Computed values

thermal ALD of Co on Co(0001) from Co(Me-amd)2, then H$_{2}$O, doses: 10 Pa for 2 s then 100 Pa for 10 s, with 5 s purges, Me-amd: N,N'-dimethylacetamidinate by a mean-field microkinetic model on optB88-vdW//rev-vdW-DF2 (worse than guessing on published processes) (remark: this model missed its lab check; the model has no sink for the precursor's carbon, so any that stays limits growth; saturation is unsure, as dense layers rebuild the surface) -> lower limit of the ALD temperature window (scanned from 50 to 400 °C) 350 °C
Cu (Fm-3m), Co-Cl pair (Co on Cu's site and Cl on Cu's site), 108-site supercell, 2.37 Å apart, on lattice sites 2.53 Å apart, sharing 4 host neighbours by DFT-r2SCAN -> shortest chlorine-copper distance 2.52 angstrom, off-centre shift of chlorine relative to its lattice site 0.22 angstrom
Hf-doped InGaZnO$_{4}$ (R3m, 4% of Zn sites, 4.9×10²⁰ cm⁻³), crystal with Ga and Zn in separate layers, periodic array of neutral dopants, at the undoped r2SCAN lattice, no spin-orbit coupling by DFT-r2SCAN (remark: the same calculation in HSE06 missed its lab check) -> theoretical band gap change of the undoped host at the same electron concentration in a jellium background -0.002 eV, optical gap widening in a charged cell of the undoped host with as many extra electrons and a uniform positive background 1.145 eV, optical mass of the pristine host at the same free-electron density with compensating jellium 0.413 m_0, unscreened free-carrier plasma energy of the undoped crystal with as many electrons and a uniform neutralising background 1.81 eV
grain boundary diffusion of C along the Σ5 (210)[001] symmetric tilt grain boundary in fcc Ir by RPBE (remark: the same calculation in r2SCAN missed its lab check) -> E$_{m}$ of interstitial C along [001] 0.79 eV, E$_{m}$ of interstitial C along [1$\bar{2}$0] 1.32 eV
a-InGaZnO (In:Ga:Zn = 2:1:3), Zn atom (bonded to 4 O; to 5 O without the defect; 2.28 Å from the defect) at an O vacancy holding two H (charge +2; as one H on metal and a hydroxyl; the missing O was bonded to 3 In and 1 Zn; nearest metals In at 2.0 Å, Zn at 2.3 Å, In at 2.4 Å, In at 2.8 Å and Zn at 2.8 Å) by LAK on r2SCAN geometries (remark: such values missed their lab check; a learned potential made the glass) -> C_Q(⁶⁷Zn) -20.2 MHz
HF$_{2}$⁻ attack on Si(SiH$_{3}$)$_{3}$–Br (molecular model of silicon after a halogen etch) in water with rupture of the Si–Br bond, 6 further explicit waters, etchant at 1 mol/L, associative path by ωB97M-V/SMD//B3LYP-D4 (remark: this method missed its lab check; the change with temperature is unreliable) -> Gibbs free energy of activation ΔG‡ at 80 °C for the greatest climb from the reactants or any previously reached minimum 30.6 kJ/mol, log10 of the Eyring rate constant per bond (s⁻¹) at 80 °C and 1 M etchant 8.3
reaction Zr(CH3O)* → Zr* + CH3O* on Si-terminated ZrSi2(021) (axes c < a < b) by r2SCAN+rVV10//rev-vdW-DF2 (remark: this method puts whole depositions too far uphill) -> reaction energy E$_{rxn}$, non-interacting separate adsorbates 0.39 eV
clean AlN(0001)-2×2 with Al adatoms, neutral Y atom on Al's site, 1.00 nm² cell by HSE06-D3(BJ)//r2SCAN+rVV10 (remark: r2SCAN+rVV10 missed its lab check; includes a rearrangement of the surface) -> segregation energy from the fifth atomic layer to an adatom's place (negative if favourable) -0.28 eV, segregation energy from the fifth atomic layer to the top atomic layer (a site that bears an adatom) (negative if favourable) -1.22 eV, segregation energy from the fifth atomic layer to the top atomic layer (a threefold site) (negative if favourable) -3.00 eV, fifth-to-third-layer segregation energy, negative if favourable 0.07 eV